[r2SCAN meta-GGA] adsorbed Ca atom on the Al termination of I4/mmm Al4Ca(112), unreconstructed surface, lowest-energy termination (remark: not checked against measurements): Vineyard attempt frequency across [-110] = 11 THz, imaginary frequency at the top of the migration barrier across [-110], given as a positive number = 1.9 THz
[r2SCAN meta-GGA] Al atom adsorbed on Al/Cu-terminated CuAl(001) (C2/m phase), cut: ideal, termination: lowest energy, cell angle β: 125° (remark: not checked against measurements): hTST prefactor for jumps in the [0-10] direction = 3.8 THz, magnitude of the imaginary frequency at the saddle point, along [0-10] = 2.3 THz
[r2SCAN meta-GGA] Al vacancy on Al-terminated D023 Al3Zr(110), unreconstructed surface, lowest-energy termination (remark: not checked against measurements): Vineyard attempt frequency across [-110] = 12 THz, imaginary frequency at the top of the migration barrier across [-110], given as a positive number = 2.1 THz
[r2SCAN meta-GGA] single Hf vacancy at the mixed Hf/Si-terminated HfSi(001) surface (FeB type), unreconstructed surface, lowest-energy termination (remark: not checked against measurements; uses lower magnetic states in which it wasn't relaxed; this ideal face wouldn't be stable in equilibrium): hTST prefactor for jumps in the [010] direction = 30 THz, magnitude of the imaginary frequency at the saddle point, along [010] = 1.7 THz
[r2SCAN meta-GGA] the Pd adatom on Pd-terminated Fe2P-type Pd2Si(10-11), ideal cut, lowest-energy termination (remark: not checked against measurements; the vibrations may not be converged with the k-points; the crystal distorts easily, so it may depend on the cell; may be far off, as the crystal is nearly unstable; the path runs obliquely to this direction): hTST prefactor for jumps in the [010] direction = 1.1 THz
[r2SCAN meta-GGA] Y adatom on the Y-terminated (010) surface of CrB-type YSi, unreconstructed surface, lowest-energy termination (remark: not checked against measurements; uses lower magnetic states in which it wasn't relaxed; this ideal face wouldn't be stable in equilibrium): Vineyard attempt frequency across [001] = 8.1 THz, imaginary frequency at the top of the migration barrier across [001], given as a positive number = 0.7 THz
[r2SCAN meta-GGA] Si adatom on Ni-terminated δ-Ni2Si(100), unreconstructed surface, lowest-energy termination (remark: not checked against measurements): Vineyard attempt frequency across [010] = 5.8 THz, imaginary frequency at the top of the migration barrier across [010], given as a positive number = 3.0 THz
[r2SCAN meta-GGA] Si adatom on a CrB-type ZrSi(001) surface terminated by both Si and Zr atoms, non-reconstructed surface (remark: not checked against measurements; this ideal face wouldn't be stable in equilibrium): Vineyard attempt frequency across [100] = 17 THz, imaginary frequency at the top of the migration barrier across [100], given as a positive number = 4.0 THz
[r2SCAN meta-GGA] single nickel atom adsorbed on the silicon-terminated (101) face of NiSi in the MnP structure, most stable rearrangement of the surface atoms found with 1×1 periodicity (remark: not checked against measurements; may depend on the cell's size; this form of the face wouldn't be stable in equilibrium): hTST prefactor for jumps in the [010] direction = 3.2 THz, magnitude of the imaginary frequency at the saddle point, along [010] = 0.9 THz
[r2SCAN meta-GGA] adatom in the W/bcc-W(110) system, non-reconstructed surface (remark: not checked against measurements): Vineyard attempt frequency across [001] = 2.8 THz, imaginary frequency at the top of the migration barrier across [001], given as a positive number = 2.1 THz
[r2SCAN meta-GGA] Al surface vacancy on AuAl(001) (P21/m, Al-terminated), cut: ideal, termination: lowest energy, cell angle β: 92° (remark: not checked against measurements; its lowest form is 2 × Al vacancy plus Al on Au's site plus Au on Al's site plus Al adatom; a lower form of the defect may exist; may depend on the cell's size; this ideal face wouldn't be stable in equilibrium): hTST prefactor for jumps in the [010] direction = 47 THz, magnitude of the imaginary frequency at the saddle point, along [010] = 1.5 THz
[r2SCAN meta-GGA] Al adatom on Al/Ni-terminated D513 Ni2Al3(11-20), non-reconstructed surface (remark: not checked against measurements; its lowest form is Al on Ni's site plus Ni adatom; this ideal face wouldn't be stable in equilibrium): hTST prefactor for jumps in the [001] direction = 6.1 THz, magnitude of the imaginary frequency at the saddle point, along [001] = 3.1 THz
[r2SCAN meta-GGA] monovacancy at the hcp-Ru(10-11) surface, unreconstructed surface, lowest-energy termination (remark: not checked against measurements; may include the magnetism of the slab's underside; uses lower magnetic states in which it wasn't relaxed): hTST prefactor for jumps in the [010] direction = 13 THz, magnitude of the imaginary frequency at the saddle point, along [010] = 1.5 THz
[r2SCAN meta-GGA] the Si adatom on Si/Ta-terminated C40 TaSi2(11-20), ideal cut, lowest-energy termination (remark: not checked against measurements; this ideal face wouldn't be stable in equilibrium): Vineyard attempt frequency across [001] = 140 THz, imaginary frequency at the top of the migration barrier across [001], given as a positive number = 3.8 THz
[r2SCAN meta-GGA] Nb adatom on D0_22 Al3Nb(110) (Al-terminated), unreconstructed surface, lowest-energy termination (remark: not checked against measurements; its lowest form is Nb on Al's site plus Al adatom; may include the magnetism of the slab's underside; uses lower magnetic states in which it wasn't relaxed): hTST prefactor for jumps in the [-110] direction = 0.81 THz, magnitude of the imaginary frequency at the saddle point, along [-110] = 1.3 THz
[r2SCAN meta-GGA] Hf adatom on HfSi2(001) (C49 structure, Hf/Si termination), non-reconstructed surface (remark: not checked against measurements; its lowest form is Hf on Si's site plus Si adatom; a lower path may exist; uses lower magnetic states in which it wasn't relaxed; this ideal face wouldn't be stable in equilibrium): Vineyard attempt frequency across [100] = 5.9 THz, imaginary frequency at the top of the migration barrier across [100], given as a positive number = 1.8 THz
[r2SCAN meta-GGA] Al adatom on Al/Cu-terminated θ-CuAl2(101), most stable rearrangement of the surface atoms found with 1×1 periodicity (remark: not checked against measurements; this form of the face wouldn't be stable in equilibrium; the path runs obliquely to this direction): Vineyard attempt frequency across [-1-11] = 75 THz, imaginary frequency at the top of the migration barrier across [-1-11], given as a positive number = 1.8 THz
[r2SCAN meta-GGA] single nickel atom adsorbed on the aluminum-terminated (111) face of NiAl in the CsCl structure, unreconstructed surface, lowest-energy termination (remark: not checked against measurements; this ideal face wouldn't be stable in equilibrium): harmonic transition state theory attempt frequency = 10 THz, magnitude of the imaginary frequency along the reaction coordinate at the barrier top = 2.3 THz
[r2SCAN meta-GGA] single rhodium atom adsorbed on the aluminum-terminated (210) face of RhAl in the CsCl structure, unreconstructed surface, lowest-energy termination (remark: not checked against measurements; uses lower magnetic states in which it wasn't relaxed): hTST prefactor for jumps in the [001] direction = 18 THz, magnitude of the imaginary frequency at the saddle point, along [001] = 1.4 THz
[r2SCAN meta-GGA] ruthenium vacancy defect at the (111)-oriented surface of CsCl-type RuSi terminated by silicon atoms, unreconstructed surface, lowest-energy termination (remark: not checked against measurements; this ideal face wouldn't be stable in equilibrium): harmonic transition state theory attempt frequency = 260 THz, magnitude of the imaginary frequency along the reaction coordinate at the barrier top = 2.9 THz
[r2SCAN meta-GGA] silicon vacancy defect at the (010)-oriented surface of CrB-type LuSi terminated by lutetium atoms, unreconstructed surface, lowest-energy termination (remark: not checked against measurements; uses lower magnetic states in which it wasn't relaxed; this ideal face wouldn't be stable in equilibrium): Vineyard attempt frequency across [001] = 38 THz, imaginary frequency at the top of the migration barrier across [001], given as a positive number = 2.8 THz
[r2SCAN meta-GGA] the Si vacancy on Mo/Si-terminated A15 Mo3Si(100), ideal cut, lowest-energy termination (remark: not checked against measurements; a lower path may exist): Vineyard attempt frequency (along the faster of two perpendicular surface axes) = 380 THz, magnitude of the saddle's imaginary frequency (along the faster of two perpendicular surface axes) = 2.3 THz
[r2SCAN meta-GGA] Al vacancy on Al/Cu-terminated D513 Cu2Al3(11-20), non-reconstructed surface (remark: not checked against measurements; this ideal face wouldn't be stable in equilibrium): Vineyard attempt frequency across [001] = 180 THz, imaginary frequency at the top of the migration barrier across [001], given as a positive number = 3.1 THz
[r2SCAN meta-GGA] Si atom adsorbed on the Rh/Si-terminated (100) surface of B20 RhSi, unreconstructed surface, lowest-energy termination (remark: not checked against measurements): Vineyard attempt frequency (along the slower of two perpendicular surface axes) = 2.7 THz, magnitude of the saddle's imaginary frequency (along the slower of two perpendicular surface axes) = 1.4 THz
[r2SCAN meta-GGA] Al adatom on the Ca-terminated C15 Al2Ca(111) surface, most stable rearrangement of the surface atoms found with 1×1 periodicity (remark: not checked against measurements; uses lower magnetic states in which it wasn't relaxed; this form of the face wouldn't be stable in equilibrium): harmonic transition state theory attempt frequency = 4.1 THz, magnitude of the imaginary frequency along the reaction coordinate at the barrier top = 2.3 THz
[r2SCAN meta-GGA] Li adatom on the Al/Li-terminated L1_2-Al3Li(110) surface, most stable rearrangement of the surface atoms found with 1×1 periodicity (remark: not checked against measurements; this form of the face wouldn't be stable in equilibrium): hTST prefactor for jumps in the [001] direction = 10 THz, magnitude of the imaginary frequency at the saddle point, along [001] = 2.7 THz
[r2SCAN meta-GGA] the Al vacancy on Al/Ru-terminated Os2Al3-type Ru2Al3(110), ideal cut (remark: not checked against measurements; its lowest form is Ru vacancy plus Ru on Al's site; this ideal face wouldn't be stable in equilibrium; uses lower magnetic states in which it wasn't relaxed): hTST prefactor for jumps in the [-110] direction = 19 THz, magnitude of the imaginary frequency at the saddle point, along [-110] = 2.4 THz
[r2SCAN meta-GGA] Al adatom on the Lu-terminated C15 Al2Lu(100) surface, unreconstructed surface, lowest-energy termination (remark: not checked against measurements; uses lower magnetic states in which it wasn't relaxed; this ideal face wouldn't be stable in equilibrium): Vineyard attempt frequency (along the slower of two perpendicular surface axes) = 46 THz, magnitude of the saddle's imaginary frequency (along the slower of two perpendicular surface axes) = 2.7 THz
[r2SCAN meta-GGA] the Si adatom on Ca-terminated CrB-type CaSi(010), ideal cut, lowest-energy termination (remark: not checked against measurements; uses lower magnetic states in which it wasn't relaxed): Vineyard attempt frequency across [001] = 1.9 THz, imaginary frequency at the top of the migration barrier across [001], given as a positive number = 1.7 THz
[r2SCAN meta-GGA] isolated Nb adatom on C40-type NbSi2(10-11) with Si termination, most stable rearrangement of the surface atoms found with 1×1 periodicity (remark: not checked against measurements; its lowest form is Nb on Si's site plus Si adatom; a lower path may exist; uses lower magnetic states in which it wasn't relaxed; this form of the face wouldn't be stable in equilibrium): hTST prefactor for jumps in the [010] direction = 0.46 THz, magnitude of the imaginary frequency at the saddle point, along [010] = 3.3 THz
[r2SCAN meta-GGA] Si adatom on a CuAl2-type Ta2Si(110) surface terminated by both Si and Ta atoms, unreconstructed surface, lowest-energy termination (remark: not checked against measurements; this ideal face wouldn't be stable in equilibrium): Vineyard attempt frequency across [001] = 4.8 THz, imaginary frequency at the top of the migration barrier across [001], given as a positive number = 3.2 THz
[r2SCAN meta-GGA] Si adatom on Si-terminated fluorite CoSi2(111), unreconstructed surface, lowest-energy termination (remark: not checked against measurements; its lowest form is Si on Co's site plus Co adatom; the vibrations may not be converged with the k-points; this ideal face wouldn't be stable in equilibrium): harmonic transition state theory attempt frequency = 570 THz